{"formula": "interstitial O near the interface of SiO2 on Si3N4", "case": "2.4 Å into the amorphous Si3N4 from interface 1, bonded to 2 Si at charge 0, bonded to 2 Si at charge -2", "xc": "HISS", "remark": "one site in one model; shallow levels aren't counted", "stable charge state q at E_F = E_V (amorphous Si₃N₄) [e]": 0.00, "q(E_F = E_CBM), a-Si₃N₄ [e]": -2}
{"formula": "dissociation step Al(CH₃CH(CH₂)CH₃)3Cl(ad) → Al(CH₃CH(CH₂)CH₃)3(ad) + Cl(ad) on the Al/Rh-terminated RhAl(110) slab", "xc": "rev-vdW-DF2", "remark": "the barrier may be too low, as DFT didn't follow the whole path", "TS Al···Cl distance (bond cleavage) [Å]": 3.56, "absolute value of the transition-state imaginary frequency, frozen slab [cm^-1]": 20, "Q_ads^TS (Bader, net) [e]": -0.66, "ΔZPE‡ (forward) [eV]": 0.02}